formula; space group; theory; remark; mixing energy relative to Pd2Si and Ni2Si in the P-62m structure [meV per atom]
NiPdSi; P-62m; MACE-MPA-0 (machine-learned potential); doubtful: the cell and its end members may not have kept one structure; 106.6